Simulation summary

Crystal	Method	Remark	Result
film of Ca (001) on Ti-terminated Ti<sub>3</sub>AlC<sub>2</sub> (0001)	r2SCAN+rVV10	-	work of separation 1.99 J/m²; work of adhesion (at most twice the metal's surface energy) 1.10 J/m²; contact angle 0 degrees; spacing 2.92 Å
GaN (0001) covered by ScP	r2SCAN with HSE06 band edges	this method failed its lab check	electron barrier 1.57 eV; hole barrier 1.59 eV
AlGaN<sub>2</sub> (100) (Pmc2<sub>1</sub>)/MoN (11-20) (P6<sub>3</sub>mc) junction	r2SCAN+rVV10	this method missed its lab check	static permittivity of the film along the normal 8.75
film of Ru (0001) on quartz-type GeO<sub>2</sub> (0001)	r2SCAN+rVV10 with HSE06 band edges	-	electron barrier 1.75 eV